Formula & Symmetry & Case & Theory & Remark & Energy of the overall reaction per atom removed [eV] \\
\hline
α-AlF3(01-12) at its sixfold site & - & reaction Al* + 3 F* + 2 NMe3(g) → Al vacancy + AlF3(NMe3)2(g) at a top Al atom (originally bonded to 6 F), 1.92 nm² cell & r²SCAN+rVV10 & not checked against measurements & 2.54 \\
solid LaCl3 & P63/m & etch reaction LaCl3(s) + 2 C2H6(g) → LaCl(C2H5)2(g) + 2 HCl(g) & rev-vdW-DF2//r²SCAN+rVV10 & only r2SCAN+rVV10 has a lab check's verdict & 8.35 \\
fluorinated rutile SnO2(110) surface with F coverage of 9.3 nm⁻² & - & reaction Sn* + 4 F* + 3 Ga(NMe2)3(g) → Sn vacancy + SnF(NMe2)3(g) + 3 GaF(NMe2)2(g) at a top Sn atom (originally bonded to 5 O and 1 F), cell area 1.29 nm² & RPBE//r²SCAN+rVV10 & r2SCAN+rVV10 missed its lab check on which materials etch; sensitive to the slab's thickness & 1.85 \\
MnCl2(10-14) & - & reaction Mn* + 2 Cl* + H2O(g) → Mn vacancy + MnCl(OH)(g) + HCl(g) at a top Mn atom (originally bonded to 5 Cl), cell area 1.58 nm² & HSE06-D3(BJ)//r²SCAN+rVV10 & r2SCAN+rVV10 missed its lab check on which materials etch & 3.94 \\
β-ZrF4(100) with one added ZrF4 unit & - & reaction Zr* + 4 F* + 2 HBr(g) → ZrF2Br2(g) + 2 HF(g) at the added Zr atom (originally bonded to 6 F), 1.54 nm² cell & HSE06-D3(BJ)//r²SCAN+rVV10 & r2SCAN+rVV10 missed its lab check on which materials etch & 1.87 \\
ScF3(100) at its fivefold site & - & reaction Sc* + 3 F* + 3 Hdmae(g) → Sc vacancy + Sc(dmae)3(g) + 3 HF(g) (dmae = 2-dimethylaminoethoxide) at a top Sc atom (originally bonded to 5 F), cell area 1.62 nm² & HSE06-D3(BJ)//r²SCAN+rVV10 & r2SCAN+rVV10 missed its lab check on which materials etch; includes a rearrangement of the surface; the vacancy's form may be peculiar to r2SCAN+rVV10 & 5.78 \\
solid MgF2 & P42/mnm & etch reaction MgF2(s) + PEt3(g) → MgF2(PEt3)(g) & rev-vdW-DF2//r²SCAN+rVV10 & only r2SCAN+rVV10 has a lab check's verdict & 2.72 \\
LaF3(0001) & - & reaction La* + 3 F* + 3 CH3SH(g) → La vacancy + La(SCH3)3(g) + 3 HF(g) at a top La atom (originally bonded to 9 F), cell area 1.33 nm² & ωB97M-V//r²SCAN+rVV10 & r2SCAN+rVV10 missed its lab check on which materials etch & 9.30 \\
solid CaO & Fm-3m & etch reaction CaO(s) + 2 HCl(g) + 2 NH3(g) → CaCl2(NH3)2(g) + H2O(g) & ωB97M-V//r²SCAN+rVV10 & only r2SCAN+rVV10 has a lab check's verdict & -1.13 \\
CrF3(01-12) at its fivefold site & - & reaction Cr* + 3 F* + CH4(g) → Cr vacancy + CrF2(CH3)(g) + HF(g) at a top Cr atom (originally bonded to 5 F), 1.27 nm² cell & rev-vdW-DF2//r²SCAN+rVV10 & r2SCAN+rVV10 missed its lab check on which materials etch; includes a rearrangement of the surface; its electronic state is in doubt & 6.29 \\
solid CaF2 & Fm-3m & etch reaction CaF2(s) + 2 CO(g) → CaF2(CO)2(g) & ωB97M-V//r²SCAN+rVV10 & only r2SCAN+rVV10 has a lab check's verdict & 3.97 \\
solid SrF2 & Fm-3m & etch reaction SrF2(s) + 2 PMe3(g) → SrF2(PMe3)2(g) & ωB97M-V//r²SCAN+rVV10 & only r2SCAN+rVV10 has a lab check's verdict & 3.18 \\
CoCl2(10-14) with one added CoCl2 unit & - & reaction Co* + 2 Cl* + DME(g) → CoCl2(DME)(g) (DME = 1,2-dimethoxyethane) at the added Co atom (originally bonded to 4 Cl), cell area 1.49 nm² & HSE06-D3(BJ)//r²SCAN+rVV10 & not checked against measurements & 0.01 \\
solid PdCl2 & Pnnm & etch reaction PdCl2(s) + 2 C2H6(g) → Pd(C2H5)2(g) + 2 HCl(g) & HSE06-D3(BJ)//r²SCAN+rVV10 & only r2SCAN+rVV10 has a lab check's verdict & 4.34 \\
fluorinated monoclinic HfO2(-111), with 18.3 F per nm² & - & reaction Hf* + 4 F* + SiCl4(g) → Hf vacancy + HfF3Cl(g) + SiFCl3(g) at a top Hf atom (originally bonded to 6 F; already out on the surface, 6.3 Å from its lattice site), in a rebuilt form of the surface, 1.31 nm² cell & HSE06-D3(BJ)//r²SCAN+rVV10 & r2SCAN+rVV10 missed its lab check on which materials etch; the surface has many rebuilt forms, and lower ones may exist; the surface is metastable, as it has a lower form & 2.15 \\
solid MgO & Fm-3m & etch reaction MgO(s) + 2 Hdmae(g) → Mg(dmae)2(g) + H2O(g) (dmae = 2-dimethylaminoethoxide) & RPBE//r²SCAN+rVV10 & only r2SCAN+rVV10 has a lab check's verdict & 1.30 \\
BaF2(111) & - & reaction Ba* + 2 F* + 2 C2H6(g) → Ba vacancy + Ba(C2H5)2(g) + 2 HF(g) at a top Ba atom (originally bonded to 7 F), cell area 1.48 nm² & r²SCAN+rVV10 & this method missed its lab check on which materials etch & 11.82 \\
clean β-Ga2O3(010) surface & - & reaction Ga* + 3 HCl(g) + PEt3(g) → Ga vacancy holding 3 H + GaCl3(PEt3)(g) at a top Ga atom (originally bonded to 3 O), cell area 1.37 nm² & ωB97M-V//r²SCAN+rVV10 & not checked against measurements; the surface is metastable, as it has a lower form & -5.59 \\
non-crystalline HfF4 & - & reaction Hf* + 4 F* + 4 Si(CH3)3(OCH3)(g) → Hf vacancy + Hf(OCH3)4(g) + 4 SiF(CH3)3(g) at a top Hf atom (originally bonded to 6 F), cell area 1.39 nm² & RPBE//r²SCAN+rVV10 & r2SCAN+rVV10 missed its lab check on which materials etch; one site of one small amorphous model & 0.35 \\
GaF3(01-12) at its fivefold site & - & reaction Ga* + 3 F* + 2 Zn(C2H5)2(g) → Ga vacancy + GaF(C2H5)2(g) + 2 ZnF(C2H5)(g) at a top Ga atom (originally bonded to 5 F), cell area 2.01 nm² & rev-vdW-DF2//r²SCAN+rVV10 & r2SCAN+rVV10 missed its lab check on which materials etch & 2.78 \\
non-crystalline HfOF2 & - & reaction Hf* + 4 F* + PMe3(g) → Hf vacancy + HfF4(PMe3)(g) at a top Hf atom (originally bonded to 6 F), cell area 1.39 nm² & ωB97M-V//r²SCAN+rVV10 & not checked against measurements; one site of one small amorphous model & 2.13 \\
β-ZrF4(100) with one additional formula unit of ZrF4 & - & reaction Zr* + 4 F* + CH3CN(g) → ZrF4(CH3CN)(g) at the added Zr atom (originally bonded to 6 F), cell area 1.54 nm² & r²SCAN+rVV10 & not checked against measurements & 1.23 \\
ZnF2(110) & - & reaction Zn* + 2 F* + DME(g) → Zn vacancy + ZnF2(DME)(g) (DME = 1,2-dimethoxyethane) at a top Zn atom (originally bonded to 5 F), 1.65 nm² cell & r²SCAN+rVV10 & not checked against measurements & 2.81 \\
FeCl2(10-14) & - & reaction Fe* + 2 Cl* + en(g) → Fe vacancy + FeCl2(en)(g) (en = ethylenediamine) at a top Fe atom (originally bonded to 5 Cl), cell area 1.50 nm² & HSE06-D3(BJ)//r²SCAN+rVV10 & not checked against measurements; includes a rearrangement of the surface; the vacancy's form may be peculiar to r2SCAN+rVV10 & 1.48 \\
Cl-covered monoclinic HfO2(-111), 9.2 Cl atoms/nm² & - & reaction Hf* + 4 Cl* + CNCH3(g) → Hf vacancy + HfCl4(CNCH3)(g) at a top Hf atom (originally bonded to 4 O and 3 Cl), cell area 1.31 nm² & HSE06-D3(BJ)//r²SCAN+rVV10 & not checked against measurements; includes the strain of a crowded layer; may include a rearrangement of the surface & 1.04 \\
SnF4(001) & - & reaction Sn* + 4 F* + PEt3(g) → Sn vacancy + SnF4(PEt3)(g) at a top Sn atom (originally bonded to 6 F), 1.65 nm² cell & r²SCAN+rVV10 & not checked against measurements & 2.84 \\
CoF2(110) & - & reaction Co* + 2 F* + SiCl4(g) → Co vacancy + CoFCl(g) + SiFCl3(g) at a top Co atom (originally bonded to 5 F), cell area 1.25 nm² & r²SCAN+rVV10 & this method missed its lab check on which materials etch & 3.42 \\
elemental Co in bulk form & P63/mmc & etch reaction Co(s) + Hhfac(g) → Co(hfac)(g) + 0.5 H2(g) & RPBE//r²SCAN+rVV10 & only r2SCAN+rVV10 has a lab check's verdict & 2.39 \\
LiF(100) & - & reaction Li* + F* + en(g) → Li vacancy + LiF(en)(g) (en = ethylenediamine) at a top Li atom (originally bonded to 5 F), cell area 1.18 nm² & RPBE//r²SCAN+rVV10 & not checked against measurements & 2.14 \\
pristine NiO(100) surface & - & reaction Ni* + 2 HCl(g) + 2 NH3(g) → Ni vacancy holding 2 H + NiCl2(NH3)2(g) at a top Ni atom (originally bonded to 5 O), cell area 1.38 nm² & rev-vdW-DF2//r²SCAN+rVV10 & not checked against measurements; another spin state is close in energy & -2.42 \\
MgCl2(10-14) & - & reaction Mg* + 2 Cl* + CH3SH(g) → Mg vacancy + MgCl(SCH3)(g) + HCl(g) at a top Mg atom (originally bonded to 5 Cl), cell area 1.56 nm² & r²SCAN+rVV10 & this method missed its lab check on which materials etch & 4.29 \\
bare bixbyite Y2O3(111) & - & reaction Y* + 3 HCl(g) + CH3CN(g) → Y vacancy holding 3 H + YCl3(CH3CN)(g) at a top Y atom (originally bonded to 5 O), 1.94 nm² cell & RPBE//r²SCAN+rVV10 & not checked against measurements & -1.78 \\